Calculated properties

tetragonal YFeSi (P4/nmm), gap: HSE06, wavelength: 365, period: 100, width: 30, height: 150 by r2SCAN, with independent particles -> real part of the film's complex refractive index at 365 nm 2.48, optical constant k of the film at 365 nm 1.53
monoclinic Tm<sub>4</sub>ZrN<sub>5</sub> (C2/m) by r²SCAN -> volume 13.2 Å³ per atom
ScRu4Ga3 (Im-3m), (211) surface by r²SCAN -> surface energy γ 2.15 J/m²
Li2HgSiO4 (I-42m) by Boltzmann equation in r2SCAN -> off-diagonal share of the lattice thermal conductivity at room temperature from r2SCAN Boltzmann transport 7.74 %, ratio of largest to smallest principal lattice thermal conductivity at room temperature from the phonon Boltzmann equation at the r²SCAN level 1.55, lattice thermal conductivity along the least conductive direction at room temperature (r2SCAN) 3.08 W/m-K, average relative linewidth ⟨Γ/ω⟩ at room temperature from the r2SCAN phonon Boltzmann equation 3.25 %, isotropic average of the lattice thermal conductivity tensor at room temperature (Boltzmann transport, r2SCAN meta-GGA) 4.21 W/m-K